Computed values

BiHf4SbAs2 (P-6m2)
functional: r2SCAN
hafnium 5d occupation number per atom: 3.2
E_F-referenced center of mass of the occupied Hf 5d partial DOS: -3.00 eV
bismuth 6s occupation number per atom: 1.6
E_F-referenced center of mass of the occupied Bi 6s partial DOS: -11.55 eV
bismuth 6p occupation number per atom: 3.6
E_F-referenced center of mass of the occupied Bi 6p partial DOS: -3.16 eV

GaPtRhHf (I-4m2)
functional: r2SCAN
density of states at the Fermi level: 0.12 per eV per atom